Q: What does HSE06 give for TlAlTi<sub>3</sub>O<sub>8</sub> (R-3m, No. 166)?
A: The theoretical smallest direct band-gap energy E<sub>g</sub>,dir is 3.62 eV.

Task: estimate the HSEsol result for Cu2HgSiS4 (I-42m).
Answer: theoretical smallest direct band-gap energy E<sub>g</sub>,dir 1.69 eV, ρ 5.33 g/cm³ and formation energy with respect to competing phases -30 meV atom⁻¹
When Cu2HgSiS4 (wurtz-stannite, Pmn21) is measured, the density is 5.218 g/cm³ (300 K, X-ray).

Task: estimate the r2SCAN+rVV10 result for Cs<sub>2</sub>CoO<sub>2</sub> (I4/mmm, No. 139).
Answer: theoretical smallest direct band-gap energy E<sub>g</sub>,dir 1.44 eV

Q: What does HSE06 give for BiCdO<sub>2</sub>Br (P2<sub>1</sub>/m, No. 11)?
A: The theoretical smallest direct band-gap energy E<sub>g</sub>,dir is 3.88 eV.

Q: What does HSE06 give for Ba<sub>2</sub>YCuS<sub>4</sub> (C2/m, No. 12)?
A: The theoretical smallest direct band-gap energy E<sub>g</sub>,dir is 2.08 eV.

Q: What does HSE06 give for LaBiO<sub>3</sub> (R3c, No. 161)?
A: The theoretical smallest direct band-gap energy E<sub>g</sub>,dir is 4.63 eV, the theoretical band gap including spin-orbit coupling is 4.20 eV, the ρ is 7.36 g/cm³ and the formation energy with respect to competing phases is 89 meV atom⁻¹.

Q: What does HSE06 give for CaPb<sub>4</sub>Te<sub>5</sub> (I4/mmm, No. 139)?
A: The theoretical smallest direct band-gap energy E<sub>g</sub>,dir is 1.44 eV.

Task: estimate the r2SCAN+rVV10 result for KTlHg<sub>3</sub>Se<sub>4</sub> (C2/m, No. 12).
Answer: theoretical smallest direct band-gap energy E<sub>g</sub>,dir 1.40 eV